First-principles data

| Formula | Space group | Case | Functional | Remark | Result |
|---|---|---|---|---|---|
| reaction Ru(acac)2(CO)2* + O* → Ru(acac)(CO)2* + CH3C(O)2CHC(CH3)O* on Ru(10-15) precovered with 5.9 O per nm² | - | 1.69 nm² cell, acac: acetylacetonate | r2SCAN+rVV10//rev-vdW-DF2 | the same calculation in rev-vdW-DF2 missed its lab check on clean surfaces' barriers; the layer rearranges into a higher form than its reference, and a lower one may exist; the barrier may be too high, as the path starts above the reactants' lowest state; the saddle has no imaginary mode on a rigid slab; the search may have missed a lower arrangement of the layer; DFT didn't follow the whole path | activation barrier with respect to the separately adsorbed reactants 2.38 eV |
| SiC | P63mc | interstitial He at the single Shockley stacking fault (4,2) on (0001), 6H polytype, Zhdanov numbers counted towards the Si face, charge 0 | HSE06 on r2SCAN geometries | not checked against measurements | segregation energy at the lowest site near the fault centre, negative if bound 0.000 eV |
| F-doped amorphous In-Ga-O (one F_O, In:Ga = 1:1) | - | in place of an O atom that had two Ga neighbors at 1.84 and 1.85 Å and one In neighbor at 2.18 Å | DD-PBE0 | a learned potential made the glass; not checked against measurements; one site in one model | Fermi level, counted upwards from the conduction band minimum, at which the ion takes two electrons and parts into a neutral O vacancy and a distant ion (charge +1) 0.07 eV |
| gas-phase proton-transfer ligand exchange between ZnCl₂ and (CH₃)₃CNH₂ forming Zn((CH₃)₃CNH)Cl + HCl | - | - | collision-limit rate theory on PBE0-D3(BJ)//ωB97X-D3(BJ) | the same calculation in ωB97M-V missed its lab check on rates; no saddle was found, and the real rate may be far lower | base-10 logarithm of an upper limit to the limiting high-pressure rate constant k_∞ in cm³ molecule⁻¹ s⁻¹ at 100 °C -23.5; base-10 logarithm of an upper limit to the limiting high-pressure rate constant k_∞ in cm³ molecule⁻¹ s⁻¹ at 200 °C -20.5; base-10 logarithm of an upper limit to the limiting high-pressure rate constant k_∞ in cm³ molecule⁻¹ s⁻¹ at 300 °C -18.5; base-10 logarithm of an upper limit to the limiting high-pressure rate constant k_∞ in cm³ molecule⁻¹ s⁻¹ at 400 °C -17.1 |
| (Nd, Al) co-substituted perovskite CaTiO₃ (6 Nd on Ca sites and 6 Al on Ti sites per 8 formula units) | - | one quasi-random atomic arrangement, vanishing stress tensor, symmetry Pm, pseudo-cubic axes a, b, c from shortest to longest | DFT-LDA | the same calculation in PBEsol on the r2SCAN+rVV10 structure missed its lab check | electronic dielectric constant along a 4.84; ε_∞ along b 4.87; optical-frequency dielectric constant for E ∥ c 4.82 |
| In-Ga-Zn oxide (amorphous, 10:1:1 metal atomic ratio) | - | Ga atom (bonded to 4 O; 3.36 Å from the defect) at interstitial H (charge +1; as a hydroxyl; nearest metals Zn at 2.5 Å, In at 2.7 Å, In at 2.8 Å, In at 2.8 Å and In at 3.4 Å) | r²SCAN | such values missed their lab check; a learned potential made the glass | gallium-71 quadrupolar coupling C_Q 19.0 MHz; EFG asymmetry parameter η 0.33 |
| In-Ga-Zn oxide (amorphous, 2:3:1 metal atomic ratio) | - | O atom (neighbours Ga at 1.80 Å (which has 4 O), In at 2.08 Å (5 O), In at 2.12 Å (6 O); 4.0 Å from the defect) at an O vacancy holding two H (charge 0; as two H on metals; the missing O was bonded to 1 In and 2 Ga; nearest metals In at 1.9 Å, Ga at 2.0 Å, Ga at 2.5 Å, Ga at 3.2 Å and Ga at 3.6 Å) | r²SCAN | not checked against measurements; a learned potential made the glass; includes a lasting rearrangement of the glass; with the core hole its sign may differ | initial-state O 1s core-level shift (CLS) from the mean O binding energy in the defect-free film -0.08 eV; initial-state chemical shift of the O 1s XPS binding energy from the same atom's defect-free value -0.68 eV |
| a single Sb adatom at a B step (with a triangular microfacet) of Ti(0001) | - | - | transition-state theory on RPBE with PBEsol's prefactor | the same calculation in r2SCAN+rVV10 missed its lab check on barriers; the prefactor is assumed, and may be tenfold off | hopping rate per path for step descent at 25 °C 0.0022 s⁻¹; hopping rate per path for step descent at 100 °C 2.2 s⁻¹; hopping rate per path for step descent at 250 °C 5800 s⁻¹; hopping rate per path for step descent at 400 °C 460000 s⁻¹ |
| amorphous Ga-Zn oxide (Ga:Zn = 1:1) | - | O atom (bonded to 2 Ga and 1 Zn at 1.84 to 1.91 Å), defect-free, quenched sample 3 | r2SCAN with semicore states | such values missed their lab check; a learned potential made the glass | ¹⁷O quadrupole coupling constant (C_Q) 5.98 MHz |
| SiH₃SiH₂SiH₂ on EtCp-precovered (1.9 nm⁻²) Ni/Si-terminated NiSi(111) | - | 1.54 nm² surface supercell | r2SCAN+rVV10//rev-vdW-DF2 | the same calculation in rev-vdW-DF2 missed its lab check on clean surfaces; the clean surface's cell may differ in width | shift in adsorption energy vs. the clean surface (positive if weaker) 0.07 eV |
| cluster of 3 Zn atoms on Al(111) | - | lowest total energy among the structures sampled, no cluster-surface reaction | r2SCAN+rVV10 | this method missed its lab check | cluster binding energy per atom vs. separated adatoms on the surface (positive = bound) 0.29 eV; reaction energy for cluster(N) → cluster(N−1) + isolated adatom, all adsorbed 0.54 eV; excess energy per atom relative to the bulk metal 0.44 eV; E_b/n relative to isolated gas-phase atoms (positive = bound) 1.25 eV |
| third transition state in the aqueous cleavage of the Si-O bond of Si(OH)3-OC2H5 (a cluster model of deposited SiO2) by water | - | 3 further explicit waters, in pure water, associative path; at this point: 2 H transfers | ωB97M-V/SMD//B3LYP-D4 | - | Si-O Wiberg bond order (bond to the leaving group) 0.50; intrinsic atomic orbital partial charge on the central silicon atom 1.85 e; net atomic charge of the leaving O from IAO population analysis -0.72 e |
| (101̄0) surface of GaN with one NH₂ bonded to each surface Ga and one H bonded to each surface N | - | recoil ejection of NH2 from the surface, 4.192 eV center-of-mass recoil of NH₂ along the outward normal, with its N atom 0.73 Å below the highest atom and 1 N-Ga bond to the substrate, cell area 0.99 nm², T = 0 K, one trajectory | r2SCAN molecular dynamics | - | instantaneous restoring force experienced by the NH₂ moiety at time 7.94 fs 2.96 eV/Å; instantaneous restoring force experienced by the NH₂ moiety at time 16.9 fs 2.35 eV/Å; instantaneous restoring force experienced by the NH₂ moiety at time 30.4 fs 1.08 eV/Å; instantaneous restoring force experienced by the NH₂ moiety at time 48.4 fs 0.47 eV/Å; instantaneous restoring force experienced by the NH₂ moiety at time 70.9 fs 0.26 eV/Å; instantaneous restoring force experienced by the NH₂ moiety at time 97.9 fs 0.07 eV/Å |
| Al_4 cluster on monolayer MoTe₂ | - | lowest total energy among the structures sampled, no cluster-surface reaction | HSE06+D3(BJ)//r2SCAN+rVV10 | the same calculation in r2SCAN+rVV10 missed its lab check | cluster binding energy per atom vs. separated adatoms on the surface (positive = bound) 0.41 eV; E_b/n relative to isolated gas-phase atoms (positive = bound) 2.24 eV; energy to split into supported clusters of 2 and 2 atoms 1.52 eV |
| zinc-blende ZnS | F-43m | Re on Zn's site | HSE | - | shortest Re–S separation, defect charge +3 2.22 Å; off-center distance of the Re dopant, charge state +3 0.05 Å; shortest Re–S separation, defect charge +2 2.26 Å; off-center distance of the Re dopant, charge state +2 0.04 Å; shortest Re–S separation, defect charge +1 2.29 Å; off-center distance of the Re dopant, charge state +1 0.02 Å |
| cobalt disilicide | Fm3̄m | (111) cleavage through a layer of substitutional Ru on Co sites, C1 fluorite type, Ru density 2.05 nm⁻² (1/4 planar primitive cells), cell kept neutral, split between atomic planes 1.53 Å apart, Si as the outermost layer on each side | r²SCAN | not checked against measurements | change in relaxed work of separation per Ru atom (bulk-to-surface segregation energy, negative if embrittling) -0.47 eV; relative shift of the relaxed separation work from the pure-crystal value -4.6 %; Griffith work of fracture after relaxation (both fracture surfaces together) 3.20 J/m^2 |